[MS-PBEl] Hf2V2C3N (Pmmm), on the lattice of Hf2Ta2C3N: density of electronic states g(E) within roughly 0.2 eV on either side of the Fermi level = 0.393 states/eV per atom
[HSE06] BaCd5 (P6/mmm) (remark: doubtful): density of electronic states g(E) within roughly 0.2 eV on either side of the Fermi level = 0.403 states/eV per atom
[PBEsol] Sb2CrO2Se3 (I4/mmm): density of electronic states g(E) within roughly 0.2 eV on either side of the Fermi level = 0.559 states/eV per atom, spin polarisation in the vicinity of the Fermi level = 42.10 %, Hill shear modulus = 37.76 GPa, Young's modulus E in the Hill approximation = 98.96 GPa, second-order elastic constant C11 = 143.6 GPa, second-order elastic constant C12 = 85.35 GPa
[SCAN+rVV10] rhombohedral Mn1 Ni1 Sr1 Zn1 (R3m): density of electronic states g(E) within roughly 0.2 eV on either side of the Fermi level = 0.716 states/eV per atom, average Fermi velocity = 3.431 10⁵ m/s, spin polarisation in the vicinity of the Fermi level = -40.34 %, maximum local spin moment = 3.926 μ_B